CdZn3Se4 in P-43m, (331) surface / DFT-r2SCAN / surface energy 0.5 J/m2
Ba2ZnSb2 in Ibam / DFT-HSE06 / lattice thermal conductivity along a at 300 K by the Boltzmann equation in HSE06 1.35 W/(m K) / lattice thermal conductivity along b at 300 K by the Boltzmann equation in HSE06 1.12 W/(m K) / lattice thermal conductivity along c at 300 K by the Boltzmann equation in HSE06 1.55 W/(m K) / free path beyond which half of the heat is carried at 300 K by the Boltzmann equation in HSE06 20.2 nm / mean lattice thermal conductivity with one isotope of each element at 300 K by the Boltzmann equation in HSE06 1.35 W/(m K) / share of the heat-carrying phonons' scattering that is by four-phonon collisions at 300 K by the Boltzmann equation in HSE06 7.0 %
BiNbTi₂ in P4₂/mmc, tetragonal / DFT-r2SCAN / spin polarisation of the current, negative for the minority spin -25 % / lowest plasma frequency of any direction 2.75 eV / highest plasma frequency of any direction 3.00 eV / resistivity times mean free path 18.1 10⁻¹⁶ Ω m² / resistivity times mean free path, along the best axis 17.5 10⁻¹⁶ Ω m² / resistivity times mean free path, along the worst axis 19.5 10⁻¹⁶ Ω m²
Pb₃Zr₅Te in P6₃/mcm, hexagonal / DFT-r2SCAN / phonon-limited resistivity at 300 K along the best direction in r2SCAN 44.04 μΩ cm
Bi₄Mg₅Ca in P-3m1, trigonal / r2SCAN+rVV10 (remark: without spin-orbit coupling) / theoretical band gap 0.5 eV
Ga₂CoHf in I4mm, tetragonal / DFT-r2SCAN / formation energy -0.5 eV/atom
ordered AlSb₀.₂₅As₀.₇₅ in P-43m, cubic / r2SCAN+rVV10 / volume 24 Å³/atom
Zr₂B₃ in Cmcm, orthorhombic / DFT-r2SCAN / volume 12 Å³/atom
CsCl-type PtSc / Meep, on r2SCAN / wire-grid extinction ratio at 248 nm 37.2 dB / wire-grid transmittance at 248 nm 47 %
LaMoO4 in C2/c / r2SCAN+rVV10 / bulk modulus 135 GPa
MnZn₃Se₄ (211) surface in P-43m, cubic / r2SCAN+rVV10 / surface energy 0.8 J/m2
SnPbTe₂ (10-17) surface in R-3m, rhombohedral / r2SCAN+rVV10 / surface energy 0.4 J/m2
Ag2HgSnTeSe3 in Cm / DFT-HSE06 / theoretical least direct gap 0.31 eV / density 6.29 g/cm³ / energy above competing phases 8 meV/atom
Co₃La₄O₉ in Pnma, orthorhombic / r2SCAN+U / net magnetic moment 0.0 μB/atom
Mg2NiIr5B2 in P4/mbm / DFT-r2SCAN / shear modulus 108 GPa / Young's modulus 282 GPa
Sr2Ga3Sn in P3m1 / DFT-r2SCAN / volume 27 Å³/atom